First-principles data

alpha-gallium(III) nitride, complex of a nitrogen interstitial and a substitutional scandium impurity at the gallium site, defect charge 0, near-Cs geometry, strictly C1 / r2SCAN meta-GGA / length of the defect's N-N bond: 1.342 Å / net spin magnetic moment: 1 μ_B
initially bare α-quartz SiO2(0001), closed by siloxane bridges, after adsorbing 7.0 HBr per nm², removal of one surface atom as SiBr4(g), 1.44 nm² cell / HSE06//r2SCAN+rVV10 (remark: not checked against measurements; a rebuilt layer, which a real surface needn't reach; an upper bound) / E_removal (easiest site found, any ligands from the surface): 5.45 eV
transition state of the gas-phase ligand metathesis of SiF₂(CH₂CH₃)₂ with Zn(C₂H₅)₂ yielding SiF(CH₂CH₃)₃ and Zn(C₂H₅)F, on the singlet potential energy surface / ωB97X-D3(BJ) / breaking Si–F bond length: 1.72 Å / Mayer bond order of the breaking Si–F bond: 0.81 / breaking Zn–C bond length: 2.02 Å / Mayer bond order of the breaking Zn–C bond: 0.72 / forming Si–C bond length: 2.41 Å / Mayer bond order (MBO) of the Si–C bond being formed: 0.37
[Cu(C₂H₃O₂)₃(H₂O)₂]- in aqueous media, square pyramidal, doublet, ligand bound by 3 carboxyl O; ligand, in any protonation state: acetate / B3LYP-D4/C-PCM with no outer waters / shortest Cu–O(carboxyl) bond length: 1.987 Å / maximum Cu–O(carboxyl) bond distance: 1.996 Å / shortest Cu–O_w bond distance: 2.006 Å / maximum Cu–O distance to coordinated water: 2.330 Å
Ge(111) with one Br on each top Ge atom, etch step (*Ge)3GeBr + HCl(g) → (*Ge)2GeBrCl + *GeH (HCl breaking the Ge-Ge back bond), 1.25 nm² slab cell / transition-state theory on HSE06-D3(BJ)//r2SCAN+rVV10 with a ωB97M-V cluster correction (remark: r2SCAN+rVV10 missed its lab check on barriers) / lg(r/s⁻¹) per free surface site at 25 °C, starting from the gas at a pressure of 1 Torr: -54.8 / lg(r/s⁻¹) per free surface site at 250 °C, starting from the gas at a pressure of 1 Torr: -30.2 / lg(r/s⁻¹) per free surface site at 600 °C, starting from the gas at a pressure of 1 Torr: -17.0 / log10 k (k in s⁻¹) at 25 °C, starting from the adsorbed state: -48.8 / log10 k (k in s⁻¹) at 250 °C, starting from the adsorbed state: -23.3
SiC (silicon carbide) [P6₃mc], S_C at the Si core of the vacancy-type Frank partial, 4H, 1/4[0001] Burgers vector, ⟨11-20⟩ line, (0001) fault, lowest core configuration found, one defect per 12.3 Å of dislocation line / r2SCAN meta-GGA (remark: this method missed its lab check in Si) / binding energy to the dislocation in charge state +2 (positive = attractive): 1.79 eV / binding energy to the dislocation in charge state +1 (positive = attractive): 2.40 eV / binding energy to the dislocation in charge state 0 (positive = attractive): 3.65 eV
missing arsenic atom near the interface of In₀.₅Al₀.₅As coherently grown on In₀.₅Ga₀.₅As(001), d_int = 6.6 Å in In₀.₅Ga₀.₅As (interface #1), 1NN shell: 2 Ga, 2 In / HSE06 hybrid DFT (remark: one site in one model; the defect moves or rebonds away from this site) / integrated spin density in charge state -3: 0.00 μ_B / closest Ga···In approach across the vacancy at charge state -3: 2.66 Å
3R-molybdenum disulphide, substitutional germanium impurity at the molybdenum site / HSE06 hybrid DFT / (0/-) thermodynamic transition level above the valence band edge: 0.17 eV
adlayer of Me-amd on Al/Cu-terminated θ-CuAl2(101), 1.41 nm² cell, Me-amd: N,N'-dimethylacetamidinate / r2SCAN+rVV10//rev-vdW-DF2 (remark: not checked against measurements; the surface itself rearranges; may be far too high, as forms that rebuild the surface were set aside) / ΔE_f per adsorbate at θ = 5.0 nm⁻² (ref. CH₄(g), NH₃(g), H₂(g)): 4.81 eV
the aqueous cleavage of the Sn-O bond of Sn(OH)3-OIn(OH)2(H2O) (a cluster model of an oxide of In, Ga, Zn or Sn, such as IGZO or ITO) by HF2⁻, 3 further explicit waters, etchant at 1 mol/L, a path on which the metal first binds the new group / r2SCAN-D4/SMD//B3LYP-D4 (remark: this method missed its lab check; the metal has fewer neighbors than in many solids, so may react far more easily than its film; the metal may hold too few waters; ωB97M-V's barriers on metals are below measured ones; forms with a further bridge, which can be much lower, were left out) / ΔG‡(25 °C, largest rise from reactants or any earlier minimum): 67.1 kJ mol⁻¹ / lg(k/s⁻¹) per bond from Eyring theory at 25 °C and c(etchant) = 1 mol/L: 1.0
a 5-atom Re cluster on bare WC(0001), ending in W, unreacted with the surface / r2SCAN+rVV10 (remark: this method missed its lab check) / E(heaped or upright) − E(flat-lying): 1.13 eV
corundum (aluminum oxide), complex of a substitutional silicon impurity at the aluminum site and a substitutional hafnium impurity at the aluminum site, charge -1, spin 1/2, about C3 symmetry, nucleus: Al with 6 O at 1.84 to 1.99 Å, 3.23 Å from the atom with the most spin, mean of 3 alike / DD-PBE0 on HSE06 geometries (remark: this charge is never the stable one) / e²qQ/h of ²⁷Al: -3.44 MHz / local spin population from Voronoi analysis: -0.001 electrons
a shorted capacitor of wurtzite Zn0.67Mg0.33O (0001) between C-ended TaC(111) electrodes, 8 cation planes thick, ordered alloy with zigzag chains of the rarer cation, rock-salt TaC strained to fit the film, abrupt single-domain model / r2SCAN+rVV10 (remark: not checked against measurements; a band edge is near the Fermi level in r2SCAN+rVV10, so carriers may spill into the film) / film-center-to-bulk ratio of out-of-plane polarization: 106 %
amorphous gallium zinc oxide with an atomic Ga:Zn ratio of 1:5, Ga atom (bonded to 4 O; 2.45 Å from the defect) at interstitial H (charge -1; as a hydroxyl; nearest metals Zn at 2.4 Å, Ga at 2.4 Å, Zn at 2.5 Å, Zn at 2.7 Å and Zn at 2.7 Å) / r2SCAN meta-GGA (remark: such values missed their lab check; a learned potential made the glass; metals trap two of the electrons, and in HSE06 such forms are almost never as stable as charge +1; includes a lasting rearrangement of the glass) / C_Q (e²qQ/h) of ⁷¹Ga: -20.0 MHz / asymmetry parameter of the nuclear quadrupole interaction: 0.13
aqueous oxidation of the Si-Si bond of SiF-Si at a corner of a ten-atom cage cut from silicon and capped with H, as on a (111) face (a cluster model of silicon) by peracetic acid with HF, multi-step oxidation pathway, 3 extra explicit waters, 1 mol L⁻¹ pre-associated etchant / r2SCAN-D4/SMD//B3LYP-D4 (remark: this method missed its lab check) / free energy of the pre-reaction complex with respect to the isolated reactants at 25 °C: 26.9 kJ mol⁻¹ / relative Gibbs free energy of TS1 (Si-O bond forming and 3 H transfers, 25 °C, separated reactants set to zero): 61.6 kJ mol⁻¹ / Gibbs free energy change for forming the intermediate adduct from the separated reactants at 25 °C: 56.4 kJ mol⁻¹ / relative Gibbs energy of TS2 at 25 °C (forming Si–O, breaking Si–Si and O–O, 2 H transfers, separated reactants = 0): 50.4 kJ mol⁻¹ / product-complex free energy at 25 °C, referenced to the free reactants: -463.1 kJ mol⁻¹
clean surface of HfO₂ in the amorphous phase, O atom (in C2H5O; bonded to C, and to Hf of the surface; accepting an H bond from O) of reacted EtOH (split into C2H5O (on Hf) and H (on O)), θ = 0.84 nm⁻² / HSE06 ΔSCF on r2SCAN+rVV10 geometries (remark: its lab check passed, but had no case like this; one small patch, and a learned potential made the glass; other products may be lower) / O 1s BE (vs. E_vac of the adsorbate-free surface, one-point calibration to experiment): 536.36 eV / O 1s core-level shift with respect to the substrate line: 0.74 eV